First-principles data

In2Al2As3Sb (R3m), Sn substituting for Sb, 1 in 4 by PBEsol -> substitutional energy 0.42 eV
nickel iridium silicide Ni₃IrSi₄ (Pm, monoclinic), arsenic-for-silicon substitution (site 4 of 4), 1/16 substitution by PBEsol -> substitutional energy 0.78 eV